[PBEsol] La3Al2 (P4/mbm), point defect Zr_La (6-fold site), 1 out of 18: density of states within about 0.4 eV of the Fermi level = 1.250 states/eV per atom